r2SCAN predicts that SnGa4In2 (Cmmm, No. 65) has a n(In 5s) per atom summed over filled states of 1.2, an EF-referenced center of mass of the occupied In 5s partial DOS of -4.68 eV, a n(In 5p) per atom summed over filled states of 1.7, an EF-referenced center of mass of the occupied In 5p partial DOS of -3.62 eV, a n(Ga 4s) per atom summed over filled states of 1.3 and an EF-referenced center of mass of the occupied Ga 4s partial DOS of -5.23 eV.